OH-terminated amorphous HfO$_{2}$ (6.7 OH nm⁻²), inhibitor layer of acetylacetone (enol) (bound by Hacac + OH* → C5H7O2* + H2O), 1.19 nm² slab cell, inhibitor loading 0.8 molecules/nm² / r2SCAN+rVV10 (remark: one patch of a glass that a learned potential made) / fraction of the surface covered by the molecules' van der Waals spheres 0.26 / diameter of the widest opening 7.3 Å / mean height of the molecules' top atoms above the surface 4.3 Å
clean (0001) surface of ruthenium, inhibitor layer of N,N-dimethylaniline (bound by PhNMe2 → C8H10N* + ½ H2), 1.57 nm² slab cell, inhibitor loading 0.6 molecules/nm² / r2SCAN+rVV10 / fraction of the surface covered by the molecules' van der Waals spheres 0.32 / diameter of the widest opening 7.3 Å / mean height of the molecules' top atoms above the surface 4.1 Å
OH-terminated amorphous SiO$_{2}$ (4.1 OH nm⁻²), inhibitor layer of 1-hexene (bound by BuCHCH2 + H* → C6H13*), 1.45 nm² slab cell, inhibitor loading 0.7 molecules/nm² / r2SCAN+rVV10 (remark: one patch of a glass that a learned potential made; the slab has a lower form; this layer may not form) / fraction of the surface covered by the molecules' van der Waals spheres 0.26 / diameter of the widest opening 7.7 Å / mean height of the molecules' top atoms above the surface 2.1 Å